Compound, Space group, System, Theory, Conduction-band effective mass [m_0]
MgCaP₂Se₆, R3, "two-dimensional crystal, 4 layers thick", MGGAC, 0.47